Calculations on TmHg3 in P63/mmc with r2SCAN yield a V/N of 23 A^3/atom.
Calculations on HgI2O2Pb2 in C2/m with r2SCAN yield a V/N of 27 A^3/atom.
Calculations on F6HgZr in I41/amd with r2SCAN yield a V/N of 13 A^3/atom.
With r2SCAN, we obtain for TaMo2Si6 in I4/mmm an E_f of -0.4 eV/atom.